Simulation summary

Q: What does PBEsol give for triclinic ordered ZnS0.6Te0.3Se0.1 (space group P1, no. 1)?
A: The enthalpy of formation is -0.65 eV/atom.